ordered GeS₀.₅Se₀.₅ in Pmn2₁, no. 31
functional: SCAN
remark: doubtful: it includes the strain energy of another functional's geometry
enthalpy of formation: -0.22 eV per atom

VSn₂S₆ in C2/m, no. 12
functional: PBE+D3(BJ)
enthalpy of formation: -0.60 eV per atom

GeSi₂N₄ in P2₁/m, no. 11
functional: PBE
remark: doubtful: it includes the strain energy of another functional's geometry
enthalpy of formation: -0.72 eV per atom

ordered W₀.₅Mo₀.₅N in I4mm, no. 107
functional: PBE
enthalpy of formation: -0.11 eV per atom

AgCl in P6₃mc, no. 186
functional: PBEsol
enthalpy of formation: -0.41 eV per atom
measured: AgCl (Fm-3m): formation enthalpy = -127 kJ/mol, or -0.658 eV/atom (298 K)

In₂Ga₄AsSb₅ in Pm, no. 6
functional: PET-MAD-S 1.6 (machine-learned potential)
enthalpy of formation: -0.22 eV per atom

SbSI in Pnma, no. 62
functional: PET-OMat-S+D3(BJ) (machine-learned potential)
enthalpy of formation: -0.55 eV per atom
measured: SbSI (phase not stated): formation enthalpy = -25.4 kcal/mol, or -0.367 eV/atom (vapour pressure measurement)

CaPd2Ge2 in I4/mmm
functional: vdW-DF-cx
remark: doubtful: it includes the strain energy of another functional's geometry
enthalpy of formation: -0.71 eV per atom